Calculated properties

Interstitial Ga (Ga_i) diffusion in TiAlN2 (I4_1/amd) (an ordered alloy) was studied in r²SCAN, where its Bader charge on Ga in the most stable configuration equals 0.55 e, its m_Ga, lowest-energy state equals 0 μ_B, its relaxation volume in the lowest-energy state equals 23.6 Å3, its closest Ga-N contact in the lowest-energy structure equals 1.87 angstrom, its closest Ga-Al contact in the lowest-energy structure equals 2.09 angstrom and its closest Ga-Ti contact in the lowest-energy structure equals 2.42 angstrom. A complex of substitutional Ga on the Zr site and interstitial F in monoclinic ZrO2 (charge -2, on the O site with 3 Zr at 2.05 to 2.16 Å, atom: Ga with 5 O at 1.91 to 2.30 Å, part of the defect) was studied in r²SCAN, where its net Bader charge on Ga in the ground state equals 1.96 e. Within r²SCAN, C on As's site next to Sn on In's site in CuAu-I ordered InGaAs2 (P-4m2) (In and Ga in alternate (001) planes (the real alloy is mostly random), charge 0) is found to have a Bader effective charge of an individual Ga atom at a distance of 4.3 Å from the defect center of 0.67 e, a mean Bader charge per atom for 2 As atoms lying 4.9 Å from the defect center of -0.70 e, a Bader effective charge of an individual As atom at a distance of 5.0 Å from the defect center of -0.70 e, a mean Bader charge per atom for 2 Ga atoms lying 5.4 Å from the defect center of 0.68 e, a Bader effective charge of an individual In atom at a distance of 5.8 Å from the defect center of 0.70 e and a mean Bader charge per atom for 2 Ga atoms lying 5.8 Å from the defect center of 0.67 e. an additional gallium atom in the amorphous Ti35Al15N50 matrix (relaxed from the largest voids, mean over sites) was studied in r²SCAN (remark: a learned potential made the glass), where its Bader effective charge of Ga at its stable site, positive for electron loss equals 0.66 e, its VB(Ga), relaxed site equals 14.2 Å3, its magnetic moment of Ga at rest equals 0 μ_B and its minimum interatomic distance to Ga at its resting site equals 2.00 angstrom. substitutional Ga on the Pd site in amorphous Pd80Si20 (mean over sites) was studied in r²SCAN (remark: a learned potential made the glass), where its net atomic charge of Ga from Bader analysis equals 0.65 e, its QTAIM atomic volume of Ga equals 11.8 Å3, its magnetic moment on Ga equals 0 μ_B and its dNN of Ga equals 2.52 angstrom. A surface Ga atom (bonded to 5 O, and to N of the adsorbate; 1.7 Å below the adsorbate-free surface's top heavy atom) beside the adsorbed product of the step O-H* + Ti(NMe2)4 → O-Ti(NMe2)3* + HNMe2 on hydroxyl-covered β-Ga2O3(010) slab with 5.8 terminal and 5.8 bridging OH per nm² of surface (coverage 0.73 per nm²) was studied in r2SCAN on r2SCAN+rVV10 geometries (remark: the product may have lower forms), where its Ga Bader charge (ground state) equals 1.93 e and its QTAIM charge of Ga in the presence of the core hole, including the hole's charge equals 2.29 e. Within r²SCAN, an extra Ga atom in amorphous Zn2SiO4 (charge +3, mean over cells) (remark: a learned potential made the glass) is found to have a Bader charge of Ga in the initial-state minimum before the hop of 1.99 e, a M_tot (initial state of migration) of 0.0 μ_B, a distance from Ga to its nearest atom at the start of migration of 1.81 angstrom and a deformation energy of the glass, initial site of the hop of 6.12 eV. Interstitial Ga in WC (P-6m2) was studied in r²SCAN, where its q_Bader(Ga) equals 0.32 e, its magnetic moment on the Ga atom equals 0 μ_B, its relaxation volume equals 15.7 Å3, its shortest Ga-C interatomic distance equals 1.86 angstrom and its shortest Ga-W interatomic distance equals 2.35 angstrom. Within r²SCAN, interstitial Ga (Ga_i) diffusion in TiN (Fm-3m) is found to have a Bader charge on Ga in the most stable configuration of 1.32 e, a m_Ga, lowest-energy state of 0 μ_B, a relaxation volume in the lowest-energy state of 20.9 Å3, a closest Ga-N contact in the lowest-energy structure of 1.87 angstrom and a closest Ga-Ti contact in the lowest-energy structure of 2.28 angstrom. Substitutional Ga on the C site in Ti3SiC2 (P6_3/mmc) was studied in r²SCAN, where its q_Bader(Ga) equals -1.07 e, its magnetic moment on the Ga atom equals 0 μ_B, its relaxation volume equals 14.1 Å3 and its shortest Ga-Ti interatomic distance equals 2.31 angstrom. A surface Ga atom (bonded to 3 As, and to O of the adsorbate; 0.2 Å below the adsorbate-free surface's top heavy atom) beside the adsorbed product of the step H2O → OH* + H* (H2O dissociates at a bond to H) on bare GaAs(110) surface (coverage 0.74 per nm²) was studied in r2SCAN on r2SCAN+rVV10 geometries (remark: the product may have lower forms), where its Ga Bader charge (ground state) equals 1.07 e and its QTAIM charge of Ga in the presence of the core hole, including the hole's charge equals 1.11 e. Vacancy-mediated Ga diffusion in MoP (P-6m2) (on P's site, paired with a vacancy of P) was studied in r²SCAN, where its Bader charge on Ga in the most stable configuration equals -0.12 e, its m_Ga, lowest-energy state equals 0 μ_B, its relaxation volume in the lowest-energy state equals -2.6 Å3, its closest Ga-Mo contact in the lowest-energy structure equals 2.53 angstrom and its closest Ga-P contact in the lowest-energy structure equals 3.14 angstrom.